* SrAg2Zn (R-3m), neutral C in an interstitial position (C_i), simulation box of 32 atoms: hybrid DFT (HSE06) density of states within about 0.4 eV of the Fermi energy 0.392 states/eV per atom
* TiPd4Au3 (C2/m), In atom occupying an Au lattice site (In_Au) (next to 4 Au and 8 Pd), 1 out of 12: DFT-PBEsol density of states within about 0.4 eV of the Fermi energy 0.522 states/eV per atom
* Ga3AlN2As2 (Pm), neutral Li interstitial, 32-atom cell: DFT (r2SCAN) density of states within about 0.4 eV of the Fermi energy 0.098 states/eV per atom
* Ta2CN (P-6m2), neutral N self-interstitial (N_i), simulation box of 32 atoms: hybrid DFT (HSE06) density of states within about 0.4 eV of the Fermi energy 0.237 states/eV per atom
* CaMg3Al8 (P3m1): DFT-PBEsol density of states within about 0.4 eV of the Fermi energy 0.436 states/eV per atom
* Ca2TaIr4Ga3 (C222): DFT (r2SCAN) density of states within about 0.4 eV of the Fermi energy 0.455 states/eV per atom
* Pt3AgZn2 (P4/mmm): DFT (r2SCAN) density of states within about 0.4 eV of the Fermi energy 0.278 states/eV per atom
* Mn2Pd6Sn (P-1), Ti atom occupying a Mn lattice site (Ti_Mn), 1 out of 8: DFT-PBEsol density of states within about 0.4 eV of the Fermi energy 0.568 states/eV per atom, spin polarization ratio near the Fermi energy -0.95 %, total spin magnetic moment of the cell 3.897 μB, highest spin moment of any atom 3.794 μB
* TiAl3-type Pd3In, Sb atom occupying a Pd lattice site (Sb_Pd) (site 2 of 2), 6.67% Sb substitution: DFT-PBEsol density of states within about 0.4 eV of the Fermi energy 0.418 states/eV per atom
* TaMoS3Se (Pmc2_1): DFT (LDA) density of states within about 0.4 eV of the Fermi energy 0.491 states/eV per atom
* Ca2Mg25Sc18Ru9 (Pm), far pair: optPBE-vdW density of states within about 0.4 eV of the Fermi energy 0.492 states/eV per atom
* Au3Zn13 (Amm2): hybrid DFT (HSE06) (remark: doubtful) density of states within about 0.4 eV of the Fermi energy 0.241 states/eV per atom
* Ti2Zr2MoC5 (R3m), Sc atom occupying a Zr lattice site (Sc_Zr) (site 1 of 2), 1 out of 8: r2SCAN+SOC density of states within about 0.4 eV of the Fermi energy 0.226 states/eV per atom
* famatinite (Cu3SbS4), N atom occupying a S lattice site (N_S), 6.25% N substitution: GAM density of states within about 0.4 eV of the Fermi energy 0.358 states/eV per atom
* Ta5C2N3 (P-6m2), neutral N monovacancy (V_N) (site 2 of 2), simulation box of 40 atoms: HLE17 density of states within about 0.4 eV of the Fermi energy 0.423 states/eV per atom
* L11 PtCu (R-3m), Li substituting for Pt, 1 in 16: hybrid DFT (HSE06) density of states within about 0.4 eV of the Fermi energy 0.348 states/eV per atom